First-principles data

Task: estimate the vdW-DF2 result for a (110) film of intermetallic IrCoAl2 (slab thickness of about 10 Å).
Answer: E_vac − E_F 5.14 eV

Task: estimate the HSE06 result for the (110) surface of WVO4 (tungsten vanadium oxide) (I4_1md, #109) (thickness t = 7.1 Å).
Answer: E_vac − E_F 5.00 eV

Task: estimate the r2SCAN result for the (10-10) surface of intermetallic V2W (P6_3/mmc, #194) (thickness t = 4.2 Å).
Answer: E_vac − E_F 4.36 eV

Task: estimate the PBEsol result for the (10-10) surface of Ti2Al (P63/mmc) (15.6 Å film).
Answer: E_vac − E_F 3.95 eV

Q: What does HSE06 give for a (101) film of intermetallic Hf5AlPb2 (thickness ≈ 7 Å, Sn substituted for the outermost Pb)?
A: The E_vac − E_F is 3.64 eV.

Task: estimate the r2SCAN result for the (010) surface of intermetallic CoGa2 (Fddd, #70) (thickness t = 8.7 Å).
Answer: E_vac − E_F 4.65 eV

Task: estimate the HISS result for the (11-20) surface of Sc2N (scandium nitride) (P6_3mc, #186) (thickness t = 8.0 Å).
Answer: E_vac − E_F 3.21 eV

Task: estimate the r2SCAN result for the (100) surface of HfZrCN (I-4m2, #119) (thickness t = 4.6 Å).
Answer: E_vac − E_F 2.41 eV

Task: estimate the r2SCAN+D3(BJ) result for the (100) surface of intermetallic MgAg2Cu (I4/mmm, #139) (thickness t = 8.0 Å).
Answer: E_vac − E_F 4.06 eV

Q: What does r2SCAN give for the (0001) surface of intermetallic CoNi2Al4 (R-3m, #166) (thickness t = 6.5 Å)?
A: The E_vac − E_F is 4.58 eV.

Q: What does HISS+SOC give for a (100) film of LaNiCuSi2 (lanthanum nickel copper silicide) (approximately 8 Å thick, indexed in the ordered unit cell, with Zn on the outermost Cu sites)?
A: The E_vac − E_F is 4.10 eV.

Task: estimate the PBEsol result for the (100) surface of intermetallic Ba2Bi (I4/mmm, #139) (thickness t = 10.4 Å).
Answer: E_vac − E_F 2.16 eV

Q: What does HSE12s give for the (11-20) surface of intermetallic NbAuAl (P-6m2, #187) (thickness t = 8.7 Å) (remark: doubtful: the smearing may have much effect on the result)?
A: The E_vac − E_F is 4.71 eV.

Q: What does LDA give for the (010) surface of PbCdSnTe3 (lead cadmium tin telluride) (Imm2, #44) (thickness t = 12.6 Å)?
A: The E_vac − E_F is 4.54 eV.

Q: What does SG4 give for the (001) surface of YRe4Si2 (yttrium rhenium silicide) (P4_2/mnm, #136) (thickness t = 4.1 Å)?
A: The E_vac − E_F is 4.27 eV.

Q: What does TASK give for the (100) surface of LaRhPdSbAs (P4/nmm, #129) (thickness t = 13.4 Å)?
A: The E_vac − E_F is 3.76 eV.